First-principles data

According to r²SCAN+U, V6Fe4Cu3O24 [P1] has a net spin moment of 0.03 μ_B/atom.
At the r²SCAN+U level, RbPb2MoF8 [P2/m] shows an electric field gradient (EFG) Vzz at rubidium nuclei of -4.87 ×10²¹ V/m², an asymmetry parameter of the electric field gradient at Rb of 0.28, an absolute value of eQV_zz/h at the rubidium nucleus of 15.7 MHz, a Rb NQR frequency ν_NQR (highest line) of 7.96 MHz, an electric field gradient (EFG) Vzz at lead nuclei of -17.8 ×10²¹ V/m² and an asymmetry parameter of the electric field gradient at Pb of 0.94.